Simulation summary

[r2SCAN+rVV10//rev-vdW-DF2] an adlayer of SiH on Si-terminated MnP-type RhSi(011) (axes b < a < c), 1.58 nm² cell (remark: not checked against measurements; at best metastable in rev-vdW-DF2): mean formation energy per adsorbate (13.9 per nm², against SiH4(g) and H2(g)) = -0.27 eV